NiNbAs (space group Pnma, #62), (001) slab, 7.2 Å thin film by BLYP => calculated energy gap 0.0 eV
Al3AsSb2 (space group P63mc) by HSE => calculated energy gap 1.0 eV
In2Pd4ZrHf (space group P-6m2, #187), (11-20) slab, 6.7 Å thin film by GGA-PBEsol => calculated energy gap 0.0 eV
Nb2Mo2S7Se (space group Cm) by rev-vdW-DF2 => calculated energy gap 0.0 eV
ZnLaAsN (space group P6_3mc, #186), (11-20) slab, 8.0 Å thin film by GGA-PBEsol => calculated energy gap 0.0 eV
YScIrNi (space group F-43m) by HSE => calculated energy gap 0.0 eV
RuIrSr4O8 (space group Cmmm, #65) by HISS (remark: doubtful) => calculated energy gap 0.8 eV
Mg5CaAs4 (space group P-3m1, #164), (11-20) slab, 6.4 Å thin film by HSE => calculated energy gap 1.3 eV
NiRu2 (space group Cmcm, #63) by HSE => calculated energy gap 0.0 eV
Ag2CaSr (space group P4/mmm, #123), (110) slab, 8.0 Å thin film by HLE17 => calculated energy gap 0.0 eV
Zn3Hg2CdTe6 (space group Pmm2, #25) by HSE => calculated energy gap 1.1 eV
Cu2CeLiP2, (11-20)-oriented film, approx. thickness 8 Å, La instead of the outermost Ce by HSE (remark: doubtful) => calculated energy gap 0.4 eV
LiFeN (space group Pmn21) by HSE (remark: doubtful) => calculated energy gap 0.7 eV
Sc2Pt5Zn, (100) film, about 8 Å thick (on the ordered crystal's own axes) by GGA-PBEsol => calculated energy gap 0.0 eV
AlCuRhHf (space group F-43m, #216), (110) slab, 8.8 Å thin film by r²SCAN => calculated energy gap 0.0 eV
Fe2Ba2OSe2F2 (space group I4/mmm, #139), (100) slab, 4.1 Å thin film by HISS => calculated energy gap 2.5 eV
Ca2PF (space group Pmmn, #59), (010) slab, 10.6 Å thin film by TPSS => calculated energy gap 0.2 eV
Li2KAsBr6 (space group R-3, #148) by HSEsol => calculated energy gap 3.9 eV
AuNiPd2 (space group R-3m, #166), (10-10) slab, 5.6 Å thin film by r²SCAN => calculated energy gap 0.0 eV
Ga3La (space group C2/m, #12), (100) slab, 10.9 Å thin film by HSE => calculated energy gap 0.0 eV
GaZnIr2 (space group P4/mmm, #123), (110) slab, 6.4 Å thin film by HSE => calculated energy gap 0.0 eV
CaCs2F4 (space group I4/mmm, #139) by HSEsol => calculated energy gap 8.0 eV
PrAsTe (space group Pnma) by r2SCAN+SOC (remark: doubtful: so small a gap may close between the k-points) => calculated energy gap 0.0 eV
Zn2Cu4Y3 (space group C2/m, #12), (110) slab, 7.8 Å thin film by HSE => calculated energy gap 0.0 eV